Simulation summary

compound, symmetry, case, theory, remark, result
V7W2Mo2, C2/m, "(100) surface, 5.4 Å film", r2SCAN+SOC, -, density of states within about 0.2 eV of the Fermi energy 1.253 states/eV per atom
(110)-oriented Ba2FeBiO6 surface, "Fm-3m, no. 225", film thickness 11.7 Å, r2SCAN+rVV10, not the ground state, density of states within about 0.2 eV of the Fermi energy 0.045 states/eV per atom; spin polarisation near the Fermi level 84.17 %; highest spin moment of any atom 2.871 μB
(10-10)-oriented RhGe4 surface, "P3121, no. 152", film thickness 8.9 Å, HISS, -, density of states within about 0.2 eV of the Fermi energy 0.228 states/eV per atom
CoCu, "R-3m, no. 166", -, PBEsol+SOC, -, density of states within about 0.2 eV of the Fermi energy 0.658 states/eV per atom; highest spin moment of any atom 1.581 μB; largest absolute orbital contribution to an atom's magnetic moment 0.075 μB
Ni3GeSi, "P-6m2, no. 187", -, hybrid DFT (HSE06), -, density of states within about 0.2 eV of the Fermi energy 0.313 states/eV per atom
(10-11)-oriented MgNi6Ge6 surface, "P6/mmm, no. 191", film thickness 7.6 Å, hybrid DFT (HSE06), -, density of states within about 0.2 eV of the Fermi energy 0.239 states/eV per atom
(010)-oriented Ca2RhGeSn surface, "C2/m, no. 12", film thickness 4.4 Å, DFT (r2SCAN), -, density of states within about 0.2 eV of the Fermi energy 0.753 states/eV per atom
Sr2PdAg, P4/mmm, "(110) surface, 10.6 Å film", HISS, doubtful, density of states within about 0.2 eV of the Fermi energy 0.427 states/eV per atom
YCoSb2, P4/nmm, "(101) surface, 7.8 Å film", DFT (PBEsol), -, density of states within about 0.2 eV of the Fermi energy 0.657 states/eV per atom; spin polarisation near the Fermi level 0.43 %; highest spin moment of any atom 0.632 μB
NbNi3, -, "(001) film, about 14 Å thick, with Sb for the outermost Nb", DFT (PBEsol), -, density of states within about 0.2 eV of the Fermi energy 0.656 states/eV per atom
Pd2AuCu2, -, "(001) thin film, ~9 Å slab cut parallel to {110} of the tetragonal parent structure, with Pt occupying the outermost Pd sites", DFT (r2SCAN), -, density of states within about 0.2 eV of the Fermi energy 0.635 states/eV per atom
Ca4Sn2N, -, "(001) thin film, slab thickness of about 7 Å, surface indexed in the ordered cell", DFT (LDA), -, density of states within about 0.2 eV of the Fermi energy 0.607 states/eV per atom
(001)-oriented CoRuP2 surface, "P21/m, no. 11", film thickness 17.3 Å, hybrid DFT (HSE06), -, density of states within about 0.2 eV of the Fermi energy 0.187 states/eV per atom
Hf2TaS4Se2, C2/m, "sheet, 4 layers", DFT (LDA), -, density of states within about 0.2 eV of the Fermi energy 0.344 states/eV per atom
(010)-oriented SrCa3Zn surface, "Cm, no. 8", film thickness 4.1 Å, HSE12s, doubtful, density of states within about 0.2 eV of the Fermi energy 0.869 states/eV per atom
(010)-oriented Sc3NiZn2 surface, "Cmmm, no. 65", film thickness 6.9 Å, MS-PBEl, -, density of states within about 0.2 eV of the Fermi energy 1.114 states/eV per atom